First-principles data

According to transition-state theory on HSE06-D3(BJ)//r2SCAN+rVV10, bis(ethylcyclopentadienyl)ruthenium adsorbed on a full inhibitor layer of acetic acid (bound by AcOH + OH* → C2H3O2* + H2O; 5.4 per nm²), less one molecule per cell, on non-crystalline Al2O3 with 7.2 surface OH groups per square nanometer (supercell area of 1.11 nm²) (remark: not checked against measurements; one patch of a glass that a learned potential made; the reference layer relaxed to a lower form; the slab has a lower form; with estimated vibrations) has a molecular desorption activation energy from the local Arrhenius slope at 250 °C of 0.83 eV, a log10 of the rate coefficient for molecular desorption in s⁻¹ at 150 °C of 8.3, a log10 of the rate coefficient for molecular desorption in s⁻¹ at 250 °C of 10.2 and a log10 of the rate coefficient for molecular desorption in s⁻¹ at 350 °C of 11.5.